Simulation summary

alpha-Si3N4 (P31c), interstitial Pd by DD-RSH-CAM (remark: a lower state may be missing; less sure for a partly filled d or f shell; this method missed its lab check) -> transition level above valence band (+2/+1) 0.77 eV, transition level below conduction band (+2/+1) 6.48 eV, transition level above valence band (+1/0) 2.96 eV, transition level below conduction band (+1/0) 4.30 eV, transition level above valence band (0/-2) 6.15 eV, transition level below conduction band (0/-2) 1.10 eV
indium gallium oxide (amorphous, 3 In per 1 Ga), O atom (bonded to 2 In and 1 Ga; 2.67 Å from the defect) at interstitial H (charge +1; as a hydroxyl; nearest metals In at 2.7 Å, In at 2.8 Å, In at 2.8 Å, In at 3.0 Å and In at 3.0 Å) by HSE06 on r2SCAN geometries (remark: such values missed their lab check; a learned potential made the glass; includes a lasting rearrangement of the glass) -> quadrupole coupling C_Q of ¹⁷O 5.08 MHz
HCOOH* → HCOO* + H* on Mo(110) by optB88-vdW//rev-vdW-DF2 (remark: not checked against measurements) -> reaction energy (each species adsorbed separately) -1.11 eV
θ-Al2O3 (C2/m), vacancy of Al next to a vacancy of O, charge -2, spin 1/2, on the Al site with 4 O at a mean 1.77 Å and the O site with 3 Al at a mean 1.83 Å, about Cs symmetry, nucleus: O with 3 Al at 1.75 to 1.85 Å, 1.85 Å from the atom with the most spin, mean of 2 alike by HSE -> net p spin on the atom (in its PAW sphere) 0.014 electrons
CaCuIn2 (Cmcm), r2SCAN structure, axes a < c < b by r2SCAN + spin-orbit coupling -> ballistic conductance per area (across the (001) plane) 0.344 ×10¹⁵ S/m², ballistic conductance per area (across the (100) plane) 0.418 ×10¹⁵ S/m², ballistic conductance per area (across the (010) plane) 0.331 ×10¹⁵ S/m², ballistic conductance per area (across the (110) plane) 0.418 ×10¹⁵ S/m², ballistic conductance per area (across the (101) plane) 0.409 ×10¹⁵ S/m², ballistic conductance per area (across the (011) plane) 0.360 ×10¹⁵ S/m²
gas-phase dissociative ionization e⁻ + AlH2(SiMe3) → AlH2⁺ + SiMe3 + 2 e⁻ by ωB97M-V//ωB97X-D3(BJ) (remark: not checked against measurements) -> thermochemical threshold energy at 0 K 9.95 eV
Ge(110) with a full monolayer of H, one bound to each top Ge atom, surface Ge atom (bonded to H and 3 Ge; level with the surface's top heavy atom; one of 12 alike) by r2SCAN+rVV10 -> bond length Ge-H 1.54 Å, shortest bond length Ge-Ge 2.43 Å, longest bond length Ge-Ge 2.44 Å
reaction Cu(acac)2* + O* → Cu(acac)* + CH3C(O)2CHC(CH3)O* on Cu(111), acac: acetylacetonate by rev-vdW-DF2 (remark: this method missed its lab check; the saddle is only one stage's, and another may be higher; DFT didn't follow the whole path) -> activation barrier from the separately adsorbed reactants 0.78 eV
clean GaAs(001)-c(4×4)α surface, reaction Al(CH3)3(g) → Al(CH3)2* + CH3* (dissociative adsorption; Al(CH3)2 goes to the As atom and CH3 to the Ga atom) at the two atoms of one dimer (bare Ga and bare As), middle dimer in its block, cell area 1.28 nm² by RPBE//r2SCAN+rVV10 (remark: r2SCAN+rVV10 missed its lab check on barriers) -> activation barrier (from the adsorbed state) 0.02 eV, transition-state energy (relative to the separated reactants) 0.07 eV, reverse barrier 0.32 eV, overall barrier (largest rise from any state to a later one) 0.07 eV
(101) surface of α-cristobalite SiO2 with a single-silanol density of 4.9 nm⁻², N atom (in C9H17HfN2O3; bonded to 2 C and Hf; accepting an H bond from O; one of 2 alike) of the adsorbed product of the step O-Hf(C5H5)(NMe2)2* + O3 → O-Hf(C5H5)(NMe2)(NMeCH2-OOOH)* (earlier: HfCp(NMe2)3 binds at O-H and loses NMe2 as HNMe2), adsorbed at a surface density of 0.61 × 10¹⁴ per cm² by r2SCAN+rVV10 (remark: the product may have lower forms) -> bond length N-C 1.46 Å, bond length N-Hf 2.10 Å, hydrogen-bond length from H to its acceptor (accepted from O) 1.66 Å, height above the adsorbate-free surface's top heavy atom 2.0 Å
AlMe3 adsorbed on bare Si(111), with adatoms and rest atoms (2×2), coverage 0.65 × 10¹⁴ cm⁻², molecular state by RPA+rSE@PBEsol//r2SCAN+rVV10 (remark: not checked against measurements; counts from the monomer, though the vapour can be largely dimers; at best metastable, as a reacted form is lower in r2SCAN+rVV10) -> adsorption energy (negative if bound) -1.20 eV
BCl3 adsorbed on bare β-Ga2O3(010), coverage 0.73 per nm², intact by rev-vdW-DF2//r2SCAN+rVV10 (remark: not checked against measurements; the surface is metastable, as it has a lower form; at best metastable, as a reacted form is lower in r2SCAN+rVV10) -> adsorption energy (negative if bound) -2.08 eV
reaction Ru(PhEt)(chd)* → Ru(cyclo[CH2CHCHCHCHCH])(PhEt)* + H* on Ru(0001) precovered with 7.5 O per nm², 1.59 nm² cell, PhEt: ethylbenzene, chd: 1,3-cyclohexadiene by r2SCAN+rVV10//rev-vdW-DF2 (remark: the same calculation in rev-vdW-DF2 missed its lab check on clean surfaces' barriers; any barrier to entering the layer is left out) -> energy of the transition state relative to the gas-phase reactant -1.36 eV
Rh (rhodium metal) (Fm-3m, cubic), (223) face, miscut from (111), without reconstruction by LDA on rescaled PBEsol geometries (remark: not checked against measurements) -> work function 5.36 eV [experiment: Rh (fcc, Fm-3m): work function 4.9 eV]
monoclinic (P21/c) ZrO2 with La on 6.25% of the cation sites, Ge on 3.12% of the cation sites and compensating vacancies on 1.56% of the O sites, stress-free, one quasi-random Zr29La2GeO63 cell by r2SCAN+rVV10 -> monoclinic angle 98.8 degrees, volume per cation site 35.76 Å³
La,Al-codoped m-ZrO2 (P21/c), 6.25% La and 6.25% Al per cation site, compensating V_O on 3.12% of O sites, zero external stress, random alloy modelled by one Zr28La2Al2O62 SQS by r²SCAN -> mean static permittivity (at fixed strain) 20.9, lowest principal static permittivity (at fixed strain) 18.0, middle principal static permittivity (at fixed strain) 21.3, highest principal static permittivity (at fixed strain) 23.4